{"formula": "cyclo[CCH2CH2CHCHCH2CH2CH] adsorbed on Rh(211) precovered with 15.0 O per nm²", "case": "1.07 nm² cell", "xc": "r²SCAN+rVV10//rev-vdW-DF2", "remark": "the same calculation in rev-vdW-DF2 missed its lab check on clean surfaces; the surface itself rearranges; the search may have missed a lower arrangement of the layer; the slab's lower magnetic state isn't used", "formation energy ΔEf with respect to gaseous CH4 and H2 [eV]": 8.67, "change in adsorption energy relative to the clean surface (positive = weaker binding) [eV]": 2.26}
{"formula": "CH2CH2I on O-precovered Mo(110) (10.7 O/nm²)", "case": "slab area 1.12 × 10⁻¹⁴ cm² per cell", "xc": "optB88-vdW//rev-vdW-DF2", "remark": "the same calculation in rev-vdW-DF2 missed its lab check on clean surfaces; the layer rearranges into a higher form than its reference, and a lower one may exist; the layer has a lower arrangement that the search missed", "formation energy relative to CH4(g), HI(g) and H2(g) [eV]": 0.81}
{"formula": "CH2OH adsorbate on Ru(10-15) predosed with 1.2 dmpd per square nanometre", "case": "1.69 nm² cell, dmpd: 2,4-dimethylpentadienyl", "xc": "optB88-vdW//rev-vdW-DF2", "remark": "the same calculation in rev-vdW-DF2 missed its lab check on clean surfaces", "formation energy relative to CH4(g), H2O(g) and H2(g) [eV]": 0.41}
{"formula": "interstitial H near the interface of Al2O3 on In-terminated InP(001)", "case": "0.3 Å into the InP from interface 2, the lower cation-terminated (001) face of InP against Al2O3, bonded to 1 O at charge +1, bonded to 1 O at charge -1, Fermi level at the VBM of InP, against H2 molecules", "xc": "HSE06", "remark": "one site in one model; includes a wider rearrangement of the stack; not checked against measurements", "ΔHf (q = +1) [eV]": -1.52}
{"formula": "adsorbed CHCHCH on the Al/Cu-terminated (001) facet of the η2 phase of CuAl (lattice parameters a > c > b)", "xc": "optB88-vdW//rev-vdW-DF2", "remark": "the same calculation in rev-vdW-DF2 missed its lab check", "formation energy ΔEf with respect to gaseous CH4 and H2 [eV]": 3.04}
{"formula": "SiH3SiH2 adsorbed on Ni-terminated δ-Ni2Si(100) (axes b < a < c) precovered with 2.9 PF3 per nm²", "case": "1.05 nm² cell", "xc": "r²SCAN+rVV10//rev-vdW-DF2", "remark": "the same calculation in rev-vdW-DF2 missed its lab check on clean surfaces; the layer rearranges into a higher form than its reference, and a lower one may exist", "formation energy ΔEf with respect to gaseous SiH4 and H2 [eV]": -2.75}
{"formula": "Zr(C2H5)F3 on Al-terminated D0₂₃-ZrAl3(110)", "xc": "rev-vdW-DF2", "remark": "this method missed its lab check", "formation energy (reference phases: Zr(s), CH4(g), HF(g), H2(g)) [eV]": -5.55}
{"formula": "HCOO* on Ir(111) at an acac precoverage of 1.9 nm⁻²", "case": "1.61 nm² cell, acac: acetylacetonate", "xc": "optB88-vdW//rev-vdW-DF2", "remark": "the same calculation in rev-vdW-DF2 missed its lab check on clean surfaces", "formation energy relative to H2O(g), CH4(g) and H2(g) [eV]": 0.87}
{"formula": "Si_Hf defect near the interface between amorphous HfO2 and the amorphous In3GaZn2O8 beneath it", "case": "0.2 Å into the amorphous In3GaZn2O8 from interface 1, at a site bonded to 6 O, Fermi level at the VBM of amorphous In3GaZn2O8, against Si and hcp Hf", "xc": "HISS", "remark": "one site in one model; a hybrid's energy for a metal is a doubtful reference; not checked against measurements", "ΔHf (q = +1) [eV]": 1.93}
{"formula": "SiHI2 adsorbed on Si-terminated CoSi2(111) precovered with 3.4 (EtCp) per nm²", "case": "1.49 nm² cell", "xc": "r²SCAN+rVV10//rev-vdW-DF2", "remark": "the same calculation in rev-vdW-DF2 missed its lab check on clean surfaces; the layer has a lower arrangement that the search missed", "formation energy relative to HI(g), SiH4(g) and H2(g) [eV]": -1.76}
{"formula": "interstitial O atom in the vicinity of the a-HfO2/a-InGaZnO4 interface", "case": "0.7 Å into the amorphous InGaZnO4 from interface 1, bonded to 1 In + 1 O at charge +1, bonded to 1 Ga + 1 In + 1 Zn at charge -2, Fermi level at the VBM of amorphous InGaZnO4, against O2 molecules", "xc": "r2SCAN", "remark": "one site in one model; not checked against measurements", "ΔHf (q = +1) [eV]": 0.07, "ΔHf (q = 0) [eV]": 0.63}
{"formula": "vacant O site near the interface of orthorhombic-phase Hf0.5Zr0.5O2(100) on amorphous Al2O3", "case": "0.7 Å into the amorphous Al2O3 from interface 1, at a site bonded to 2 Al + 1 Hf, Fermi level at the VBM of orthorhombic Hf0.5Zr0.5O2, against O2 molecules", "xc": "HISS", "remark": "one site in one model; not checked against measurements", "ΔHf (q = +1) [eV]": 1.44, "ΔHf (q = 0) [eV]": 6.96}
{"formula": "oxygen vacancy (V_O) in amorphous indium tungsten oxide with In:W = 14:1", "case": "averaged over 5 sites with 3 In neighbours around the O site, EF at the CBM, relative to ½O2", "xc": "HSE06", "remark": "a learned potential made the glass; not checked against measurements; single trapped electrons weren't searched, and may be lower in hybrids; some of its traps are shallow in r2SCAN, and may ionise in a larger cell; at some sites another trap is over 1 eV lower", "charged-state formation energy (q = 0) [eV]": 2.96}
{"formula": "Ni(tmeda)Cl adsorbed on Al-terminated Ni2Al3(10-11)", "case": "tmeda: tetramethylethylenediamine", "xc": "r²SCAN+rVV10//rev-vdW-DF2", "remark": "the same calculation in rev-vdW-DF2 missed its lab check", "formation energy relative to Ni(s), CH4(g), NH3(g), HCl(g) and H2(g) [eV]": 2.16}
{"formula": "SiH2I on I-covered, Si-terminated TiSi2(111) (C54 phase, I coverage 5.9 nm⁻²)", "case": "slab area 1.36 × 10⁻¹⁴ cm² per cell", "xc": "rev-vdW-DF2", "remark": "this method missed its lab check on clean surfaces; the layer has a lower arrangement that the search missed", "formation energy relative to SiH4(g), HI(g) and H2(g) [eV]": -0.84, "change in adsorption energy relative to the clean surface (positive = weaker binding) [eV]": 0.65}
{"formula": "S_O defect near the amorphous Al2O3/1L MoS2 interface", "case": "6.6 Å into the amorphous Al2O3 from interface 1, at a site bonded to 3 Al, Fermi level at the VBM of monolayer MoS2, against orthorhombic S8 and O2 molecules", "xc": "r²SCAN+rVV10", "remark": "one site in one model; not checked against measurements", "ΔHf (q = +1) [eV]": 4.51, "ΔHf (q = 0) [eV]": 4.18}